Compound  Symmetry  Case  Theory  Remark  Result
HfSn2S5Se  -  sheet  DFT (PBEsol)  doubtful  conduction band minimum below the vacuum level 5.5 eV
Nb<sub>2</sub>AsP  Imm2, orthorhombic  -  DFT (PBE)  -  D(E) averaged from about 0.2 eV below to about 0.2 eV above E<sub>F</sub> 0.185 states/eV per atom